Computed values

At the B3LYP-D4/C-PCM level, H$_3$PO$_4$-mediated Si–N bond cleavage in the Si(NH$_2$)F$_2$-NH$_2$ cluster model of SiN_x in water (3 further explicit waters, etchant at 1 mol/L, associative path) (remark: this method missed its lab check; ωB97M-V's Si-N barriers are far below those from measured etch rates) shows a Gibbs energy rise at 25 °C (between the two points that set ωB97M-V's barrier) of 54.1 kJ/mol.

According to rev-vdW-DF2//r2SCAN+rVV10, the reaction O-H* + MoOCl4 → O-MoOCl3* + HCl at a full inhibitor layer of bis(dimethylamino)dimethylsilane (bound by SiMe2(NMe2)2 + H* → SiC4H12N* + C2H7N; 1.8 per nm²), less one molecule per cell, on amorphous Al$_2$O$_3$ with 7.2×10¹⁴ OH/cm² (1.11 nm² cell) (remark: not checked against measurements; one patch of a glass that a learned potential made; the slab has a lower form) has a transition-state energy (relative to the separated reactants) of -0.76 eV, an activation barrier (from the adsorbed state) of 0.00 eV and a shift of the transition-state energy by the inhibitor (inhibited less uninhibited surface, each at its best site) of 0.23 eV.

At the ωB97M-V//ωB97X-D3(BJ) level, gaseous O2 (name: oxygen) shows a ground-state spin multiplicity of 3.

According to PBE0-D3(BJ)//ωB97X-D3(BJ), the electron-induced dipolar dissociation of gaseous CF$_3$Br into F⁻ and CF$_2$Br⁺ (remark: not checked against measurements) has a thermochemical threshold energy at 0 K of 10.23 eV.